Computed values

Q: What does r2SCAN + spin-orbit coupling give for Na2Ni3Se4 (Fmmm)?
A: The spin-orbit-induced spin splitting in the valence band is 0.00 meV, the linear spin-splitting coefficient for holes is 0.00 eV Å, the spin-orbit-induced spin splitting in the conduction band is 0.00 meV and the SOC-induced spin-splitting parameter α (conduction band) is 0.00 eV Å.

Task: estimate the r2SCAN + spin-orbit coupling result for C$_{8}$H$_{12}$O$_{5}$ (P$\bar{1}$).
Answer: spin-orbit-induced spin splitting in the valence band 0.00 meV, linear spin-splitting coefficient for holes 0.00 eV Å, spin-orbit-induced spin splitting in the conduction band 0.00 meV and SOC-induced spin-splitting parameter α (conduction band) 0.00 eV Å

Task: estimate the r2SCAN + spin-orbit coupling result for YGeF7 (P21/c).
Answer: spin-orbit-induced spin splitting in the valence band 0.00 meV, linear spin-splitting coefficient for holes 0.00 eV Å, spin-orbit-induced spin splitting in the conduction band 0.00 meV and SOC-induced spin-splitting parameter α (conduction band) 0.00 eV Å

Q: What does r2SCAN + spin-orbit coupling give for NaBiGe$_{2}$Cl$_{8}$ (P$\bar{1}$)?
A: The spin-orbit-induced spin splitting in the valence band is 0.00 meV, the linear spin-splitting coefficient for holes is 0.00 eV Å, the spin-orbit-induced spin splitting in the conduction band is 0.00 meV and the SOC-induced spin-splitting parameter α (conduction band) is 0.00 eV Å.

Task: estimate the r2SCAN + spin-orbit coupling result for Tl$_{2}$AgPaTe$_{4}$ (P2/m).
Answer: spin-orbit-induced spin splitting in the valence band 0.00 meV, linear spin-splitting coefficient for holes 0.00 eV Å, spin-orbit-induced spin splitting in the conduction band 0.00 meV and SOC-induced spin-splitting parameter α (conduction band) 0.00 eV Å

Task: estimate the r2SCAN + spin-orbit coupling result for Ba$_{4}$InNbO$_{8}$ (Cmmm).
Answer: spin-orbit-induced spin splitting in the valence band 0.00 meV, linear spin-splitting coefficient for holes 0.00 eV Å, spin-orbit-induced spin splitting in the conduction band 0.00 meV and SOC-induced spin-splitting parameter α (conduction band) 0.00 eV Å

Task: estimate the r2SCAN + spin-orbit coupling result for C$_{15}$H$_{13}$Cl$_{4}$N$_{3}$Zn (Imm2).
Answer: spin-orbit-induced spin splitting in the valence band 0.00 meV and spin-orbit-induced spin splitting in the conduction band 0.00 meV

Task: estimate the r2SCAN + spin-orbit coupling result for BaAlF5 (P212121).
Answer: spin-orbit-induced spin splitting in the valence band 1 meV and spin-orbit-induced spin splitting in the conduction band 0.00 meV

Q: What does r2SCAN + spin-orbit coupling give for CsAuC$_{2}$ (P4/mmm)?
A: The spin-orbit-induced spin splitting in the valence band is 0.00 meV, the linear spin-splitting coefficient for holes is 0.00 eV Å, the spin-orbit-induced spin splitting in the conduction band is 0.00 meV and the SOC-induced spin-splitting parameter α (conduction band) is 0.00 eV Å.

Task: estimate the r2SCAN + spin-orbit coupling result for BaSeS$_{2}$ (P$\bar{4}$2$_{1}$m).
Answer: spin-orbit-induced spin splitting in the valence band 0.00 meV, spin-orbit-induced spin splitting in the conduction band 0.00 meV and SOC-induced spin-splitting parameter α (conduction band) 0.08 eV Å

Task: estimate the r2SCAN + spin-orbit coupling result for C23H34O3 (P1).
Answer: spin-orbit-induced spin splitting in the valence band 0.00 meV and spin-orbit-induced spin splitting in the conduction band 0.00 meV

Task: estimate the r2SCAN + spin-orbit coupling result for Sn$_{2}$SCl$_{2}$ (P2$_{1}$/m).
Answer: spin-orbit-induced spin splitting in the valence band 0.00 meV, linear spin-splitting coefficient for holes 0.00 eV Å, spin-orbit-induced spin splitting in the conduction band 0.00 meV and SOC-induced spin-splitting parameter α (conduction band) 0.00 eV Å

Task: estimate the r2SCAN + spin-orbit coupling result for C$_{20}$H$_{24}$N$_{8}$O$_{6}$S$_{6}$ (P$\bar{1}$).
Answer: spin-orbit-induced spin splitting in the valence band 0.00 meV, linear spin-splitting coefficient for holes 0.00 eV Å, spin-orbit-induced spin splitting in the conduction band 0.00 meV and SOC-induced spin-splitting parameter α (conduction band) 0.00 eV Å

Q: What does r2SCAN + spin-orbit coupling give for Cs$_{4}$B$_{9}$S$_{9}$ (P$\bar{1}$)?
A: The spin-orbit-induced spin splitting in the valence band is 0.00 meV, the linear spin-splitting coefficient for holes is 0.00 eV Å, the spin-orbit-induced spin splitting in the conduction band is 0.00 meV and the SOC-induced spin-splitting parameter α (conduction band) is 0.00 eV Å.

Q: What does r2SCAN + spin-orbit coupling give for ordered RbI$_{0.2}$Cl$_{0.8}$ (C2/m)?
A: The spin-orbit-induced spin splitting in the valence band is 0.00 meV, the linear spin-splitting coefficient for holes is 0.00 eV Å, the spin-orbit-induced spin splitting in the conduction band is 0.00 meV and the SOC-induced spin-splitting parameter α (conduction band) is 0.00 eV Å.

Q: What does r2SCAN + spin-orbit coupling give for HgC$_{12}$N$_{6}$H$_{8}$Cl$_{2}$ (P$\bar{1}$)?
A: The spin-orbit-induced spin splitting in the valence band is 0.00 meV, the linear spin-splitting coefficient for holes is 0.00 eV Å, the spin-orbit-induced spin splitting in the conduction band is 0.00 meV and the SOC-induced spin-splitting parameter α (conduction band) is 0.00 eV Å.

Task: estimate the r2SCAN + spin-orbit coupling result for Tl$_{3}$Pb$_{2}$PaS$_{6}$ (C2/m).
Answer: spin-orbit-induced spin splitting in the valence band 0.00 meV, linear spin-splitting coefficient for holes 0.00 eV Å, spin-orbit-induced spin splitting in the conduction band 0.00 meV and SOC-induced spin-splitting parameter α (conduction band) 0.00 eV Å

Task: estimate the r2SCAN + spin-orbit coupling result for Ca$_{2}$AlTaO$_{6}$ (C2/m).
Answer: spin-orbit-induced spin splitting in the valence band 0.00 meV, linear spin-splitting coefficient for holes 0.00 eV Å, spin-orbit-induced spin splitting in the conduction band 0.00 meV and SOC-induced spin-splitting parameter α (conduction band) 0.00 eV Å

Task: estimate the r2SCAN + spin-orbit coupling result for HfPN$_{3}$ (C2/c).
Answer: spin-orbit-induced spin splitting in the valence band 0.00 meV, linear spin-splitting coefficient for holes 0.00 eV Å, spin-orbit-induced spin splitting in the conduction band 0.00 meV and SOC-induced spin-splitting parameter α (conduction band) 0.00 eV Å

Q: What does r2SCAN + spin-orbit coupling give for Cs$_{2}$AgYI$_{6}$ (Fm$\bar{3}$m)?
A: The spin-orbit-induced spin splitting in the valence band is 0.00 meV, the linear spin-splitting coefficient for holes is 0.00 eV Å, the spin-orbit-induced spin splitting in the conduction band is 0.00 meV and the SOC-induced spin-splitting parameter α (conduction band) is 0.00 eV Å.

Q: What does r2SCAN + spin-orbit coupling give for PtC10N2H8Cl4 (P-1)?
A: The spin-orbit-induced spin splitting in the valence band is 0.00 meV, the linear spin-splitting coefficient for holes is 0.00 eV Å, the spin-orbit-induced spin splitting in the conduction band is 0.00 meV and the SOC-induced spin-splitting parameter α (conduction band) is 0.00 eV Å.

Task: estimate the r2SCAN + spin-orbit coupling result for Cu$_{15}$Nb$_{2}$V$_{3}$Se$_{20}$ (P$\bar{4}$2m).
Answer: spin-orbit-induced spin splitting in the valence band 0.00 meV and spin-orbit-induced spin splitting in the conduction band 0.00 meV

Q: What does r2SCAN + spin-orbit coupling give for Y$_{2}$GeI$_{2}$ (R$\bar{3}$m)?
A: The spin-orbit-induced spin splitting in the valence band is 0.00 meV, the linear spin-splitting coefficient for holes is 0.00 eV Å, the spin-orbit-induced spin splitting in the conduction band is 0.00 meV and the SOC-induced spin-splitting parameter α (conduction band) is 0.00 eV Å.

Q: What does r2SCAN + spin-orbit coupling give for CuMg$_{30}$NbO$_{32}$ (P4/mmm)?
A: The spin-orbit-induced spin splitting in the valence band is 0.00 meV, the linear spin-splitting coefficient for holes is 0.00 eV Å, the spin-orbit-induced spin splitting in the conduction band is 0.00 meV and the SOC-induced spin-splitting parameter α (conduction band) is 0.00 eV Å.